Calculations on hexagonal zirconium copper arsenide ZrCu2As2 (space group P6_3/mmc, no. 194) with r²SCAN+rVV10 yield a density of 7.19 g/cm³, an energy above competing phases of 83 meV/atom, a cohesive energy of 4.58 eV/atom and a states at Fermi level of 0.29 per eV per atom.
Calculations on orthorhombic barium gold carbide BaAuC6 (space group Immm, no. 71) with r²SCAN+rVV10 yield a density of 5.48 g/cm³, an energy above competing phases of 23 meV/atom, a cohesive energy of 6.74 eV/atom and a states at Fermi level of 0.23 per eV per atom.
With r²SCAN, we obtain for monoclinic zirconium molybdenum nitride Zr5MoN6 (space group C2/m, no. 12) a density of 7.51 g/cm³, an energy above competing phases of 65 meV/atom, a cohesive energy of 6.90 eV/atom and a states at Fermi level of 0.40 per eV per atom.
When Zn2P2S6 (monoclinic, C2/m) is measured, the density is 3.207 g/cm³ (calculated from lattice parameters, X-ray). With r²SCAN+rVV10, we obtain for Zn2P2S6 (space group P-1) a density of 3.01 g/cm³ and a cohesive energy of 3.40 eV/atom.
With r²SCAN, we obtain for Ni6IrZn3Ga2 (space group P-3m1) a density of 10.12 g/cm³, an energy above competing phases of 106 meV/atom, a cohesive energy of 3.96 eV/atom and a states at Fermi level of 0.51 per eV per atom.
With r²SCAN, we obtain for Ti2AgC (space group P-3m1) a density of 6.29 g/cm³, a cohesive energy of 5.50 eV/atom and a states at Fermi level of 0.50 per eV per atom.
With r²SCAN, we obtain for hexagonal Rb2B3C13 (space group P6/mmm, no. 191) a density of 2.33 g/cm³, an energy above competing phases of 21 meV/atom, a cohesive energy of 6.72 eV/atom and a states at Fermi level of 0.18 per eV per atom.
Calculations on cubic Zn6Ni4Si2H (space group Fd-3m, no. 227) with r²SCAN yield a density of 7.43 g/cm³, a cohesive energy of 3.23 eV/atom and a states at Fermi level of 0.251 per eV per atom.
Calculations on tetragonal samarium scandium silicide Sm2ScSi2 (space group P4/mbm, no. 127) with r²SCAN yield a density of 5.72 g/cm³, an energy above competing phases of -20 meV/atom and a states at Fermi level of 0.53 per eV per atom.
Calculations on NaHoO2 (space group R-3m) with r²SCAN yield a density of 6.74 g/cm³ and an energy above competing phases of 8 meV/atom.
With r²SCAN, we obtain for Ru7IrB16 (space group Imm2) a density of 8.23 g/cm³, an energy above competing phases of 8 meV/atom, a cohesive energy of 6.55 eV/atom and a states at Fermi level of 0.23 per eV per atom.
Calculations on LiTa7O12 (space group P-31m) with r²SCAN yield a density of 10.54 g/cm³, an energy above competing phases of 132 meV/atom and a cohesive energy of 7.12 eV/atom.
With r²SCAN+rVV10, we obtain for hexagonal lanthanum tin selenide La5Sn3Se (space group P6_3/mcm, no. 193) a density of 6.57 g/cm³, an energy above competing phases of -15 meV/atom, a cohesive energy of 5.06 eV/atom and a states at Fermi level of 0.47 per eV per atom.
With GGA-PBEsol, we obtain for La2AlIrO6 (space group P21/c) a density of 8.46 g/cm³ and an energy above competing phases of 72 meV/atom.
When TeO3 (R-3c) is measured, the density is 5.1 g/cm³. With r²SCAN+rVV10, we obtain for TeO3 (space group R-3c) a density of 6.45 g/cm³, an energy above competing phases of -79 meV/atom and a cohesive energy of 3.77 eV/atom.
With r²SCAN, we obtain for hexagonal zirconium lead boride Zr3Pb2B4 (space group P-6m2, no. 187) a density of 8.74 g/cm³, an energy above competing phases of 74 meV/atom, a cohesive energy of 5.99 eV/atom and a states at Fermi level of 0.31 per eV per atom.
Calculations on Cu3PS4 (space group I-42m) with r²SCAN+rVV10 yield a density of 4.28 g/cm³, an energy above competing phases of 7 meV/atom and a cohesive energy of 3.90 eV/atom.
With r²SCAN, we obtain for monoclinic Hf4AgC2S4 (space group P2/m, no. 10) a density of 8.39 g/cm³, a cohesive energy of 6.34 eV/atom and a states at Fermi level of 0.153 per eV per atom.
Calculations on monoclinic lanthanum vanadium oxide LaV3O9 (space group P2_1/m, no. 11) with r²SCAN yield a density of 4.19 g/cm³, an energy above competing phases of 14 meV/atom and a cohesive energy of 6.18 eV/atom.
With r²SCAN+rVV10, we obtain for monoclinic GaCH3Te (space group C2, no. 5) a density of 3.74 g/cm³, an energy above competing phases of 17 meV/atom and a cohesive energy of 3.65 eV/atom.
Experimentally, InVO4 (phase not stated) has a density of 4.61 g/cm³ (crystalline phase). Calculations on monoclinic InVO4 (space group C2/m) with r²SCAN+rVV10 yield a density of 4.64 g/cm³, an energy above competing phases of 27 meV/atom and a cohesive energy of 5.43 eV/atom.
With rev-vdW-DF2, we obtain for Rb4Li3CuSe2S2 (space group P-4m2) a density of 3.71 g/cm³ and an energy above competing phases of 37 meV/atom.
With r²SCAN+rVV10, we obtain for monoclinic potassium thallium lanthanum selenide KTlLa2Se4 (space group P2/m, no. 10) a density of 5.47 g/cm³, an energy above competing phases of -1 meV/atom and a cohesive energy of 4.69 eV/atom.
Calculations on cubic ordered RuGe0.125Si0.875 (space group Pm-3m, no. 221) with GGA-PBEsol yield a density of 8.97 g/cm³, an energy above competing phases of 11 meV/atom and a states at Fermi level of 0.14 per eV per atom.
Calculations on triclinic cobalt silicide Co4Si (space group P-1, no. 2) with r²SCAN yield a density of 8.23 g/cm³, an energy above competing phases of 73 meV/atom, a cohesive energy of 4.83 eV/atom and a states at Fermi level of 0.73 per eV per atom.
With r²SCAN+rVV10, we obtain for hexagonal Al2C3O9 (space group P6_3/m, no. 176) a density of 2.28 g/cm³, an energy above competing phases of 9 meV/atom and a cohesive energy of 6.09 eV/atom.
Calculations on tetragonal lithium palladium hydride Li3Pd2H3 (space group I4/mmm, no. 139) (no spin) with r²SCAN yield a density of 4.95 g/cm³, a cohesive energy of 2.92 eV/atom and a states at Fermi level of 0.129 per eV per atom.
Calculations on K4Hf3Ti9N16 (space group Pm) with r²SCAN yield a density of 5.95 g/cm³, an energy above competing phases of 49 meV/atom, a cohesive energy of 5.97 eV/atom and a states at Fermi level of 0.25 per eV per atom.
With r²SCAN, we obtain for monoclinic K3Ba70B24O72P23 (space group C2/m, no. 12) a density of 4.54 g/cm³, an energy above competing phases of 18 meV/atom and a cohesive energy of 5.47 eV/atom.
With r²SCAN, we obtain for monoclinic silver scandium tungsten oxide AgScW2O8 (space group C2/c, no. 15) a density of 7.29 g/cm³ and a cohesive energy of 6.21 eV/atom.
With r²SCAN, we obtain for tetragonal Ti4Sb3O2 (space group P4/mmm, no. 123) a density of 5.49 g/cm³, an energy above competing phases of 96 meV/atom, a cohesive energy of 4.98 eV/atom and a states at Fermi level of 0.55 per eV per atom.
Calculations on monoclinic ZnCuLiGeO4 (space group Pc, no. 7) with r²SCAN yield a density of 5.01 g/cm³, an energy above competing phases of 86 meV/atom and a cohesive energy of 4.36 eV/atom.